Computed values

compound & symmetry & theory & result \\
\hline
Cu$_3$LaPt$_2$ & P6/mmm, no. 191 & PET-OMat-S (machine-learned potential) & c$_{44}$ 47.79 GPa; maximum zone-centre vibrational frequency of the computational cell 224.6 cm⁻¹; mixing energy relative to LaCu$_5$ and LaPt$_5$ in the P6/mmm structure -131.2 meV/atom; VRH Poisson's ratio 0.334; longitudinal sound velocity v$_l$ (polycrystalline) 4.031 km s⁻¹; v$_t$ (polycrystal) 2.011 km s⁻¹ \\
O$_8$SiSnZr$_2$ & I$\bar{4}$m2, no. 119 & SevenNet-0 (machine-learned potential) & c$_{44}$ 37.70 GPa; VRH Poisson's ratio 0.352; longitudinal sound velocity v$_l$ (polycrystalline) 7.221 km s⁻¹; v$_t$ (polycrystal) 3.446 km s⁻¹; Debye temperature (elastic) 496.9 K \\